First-principles data

Within GGA-PBEsol, Au2AgGa (P4/mmm) (remark: without LO-TO splitting) is found to have a highest Γ-point phonon frequency of 155 cm⁻¹. Within GGA-PBEsol, CaCu4P2 (R-3m) (-0.5% biaxial strain in the (0001) plane) (remark: without LO-TO splitting) is found to have a highest Γ-point phonon frequency of 300 cm⁻¹. Within HSE, Cd3Mg2STe4 (R3m) (remark: without LO-TO splitting) is found to have a highest Γ-point phonon frequency of 359 cm⁻¹. Ba2CuO2I (R-3m) was studied in r²SCAN (remark: without LO-TO splitting), where its highest Γ-point phonon frequency equals 646 cm⁻¹. Ga2AlN2P (P3m1) was studied in GGA-PBEsol (remark: without LO-TO splitting), where its highest Γ-point phonon frequency equals 632 cm⁻¹. CsK2BiO4 (I-42m) (at 5 GPa) was studied in r²SCAN (remark: without LO-TO splitting), where its highest Γ-point phonon frequency equals 655 cm⁻¹. CsRb2Bi (Fm-3m) was studied in SG4 (remark: without LO-TO splitting), where its highest Γ-point phonon frequency equals 71 cm⁻¹. Within PET-OMat-S (machine-learned potential), PbMoF6 (R-3m) (lattice parameters set to BaMoF6 values) (remark: without LO-TO splitting) is found to have a highest Γ-point phonon frequency of 537 cm⁻¹. Within rVV10, HfSn4S6Se4 (P3m1) (+1.5% (0001) biaxial strain) (remark: without LO-TO splitting) is found to have a highest Γ-point phonon frequency of 310 cm⁻¹. Within r²SCAN, Rb4HIBr2 (P2/m) (remark: without LO-TO splitting) is found to have a highest Γ-point phonon frequency of 385 cm⁻¹. Within r²SCAN, AgNaCdSiS4 (I-4) (lattice parameters set to AgCuCdSiS4 values) (remark: without LO-TO splitting) is found to have a highest Γ-point phonon frequency of 547 cm⁻¹. Within GGA-PBEsol, Ba6MgZnS8 (R32) (remark: without LO-TO splitting) is found to have a highest Γ-point phonon frequency of 439 cm⁻¹. Within GGA-PBEsol, KNO3 (R3m) (-0.5% biaxial strain in the (10-10) plane) (remark: without LO-TO splitting) is found to have a highest Γ-point phonon frequency of 1382 cm⁻¹. Within HSE, Mg4LaY (F-43m) (remark: without LO-TO splitting) is found to have a highest Γ-point phonon frequency of 311 cm⁻¹. Within HSE, NaAg2Cl3 (I4/mmm) (remark: without LO-TO splitting) is found to have a highest Γ-point phonon frequency of 170 cm⁻¹. Within HSE, RhCu7 (Fm-3m) (remark: without LO-TO splitting) is found to have a highest Γ-point phonon frequency of 257 cm⁻¹. CdInPSe (R3m) was studied in r²SCAN (remark: without LO-TO splitting), where its highest Γ-point phonon frequency equals 301 cm⁻¹. RbLaSe2 (P-3m1) was studied in r²SCAN (remark: without LO-TO splitting), where its highest Γ-point phonon frequency equals 168 cm⁻¹. Within PET-OMat-S (machine-learned potential), V2MnFeRu4 (I4/mmm) (remark: without LO-TO splitting) is found to have a highest Γ-point phonon frequency of 274 cm⁻¹. CsAgF5 (C2/m) (lattice parameters set to FrAgF5 values) was studied in PET-MAD-S 1.6 (machine-learned potential) (remark: without LO-TO splitting), where its highest Γ-point phonon frequency equals 596 cm⁻¹. BaLaAuTe3 (Cmcm) was studied in MACE-MPA-0 (machine-learned potential) (remark: without LO-TO splitting), where its highest Γ-point phonon frequency equals 129 cm⁻¹. BaCu2GeSe4 (I222) (+0.75% biaxial strain in the (001) plane) was studied in GGA-PBEsol (remark: without LO-TO splitting), where its highest Γ-point phonon frequency equals 276 cm⁻¹. BaSiTeO6 (P-6c2) was studied in r2SCAN+D3(BJ)-ATM (remark: without LO-TO splitting), where its highest Γ-point phonon frequency equals 819 cm⁻¹. InGa3PAs3 (P3m1) was studied in r²SCAN (remark: without LO-TO splitting), where its highest Γ-point phonon frequency equals 337 cm⁻¹.